First-principles data

Within r2SCAN meta-GGA, the (120) surface of orthorhombic MgSiN2 in Pna21 is found to have a surface energy of 2.30 J/m2.